DFT results

Crystal, Symmetry, Method, Bulk modulus [GPa]
Cu5Te4, Amm2, r2SCAN meta-GGA, 47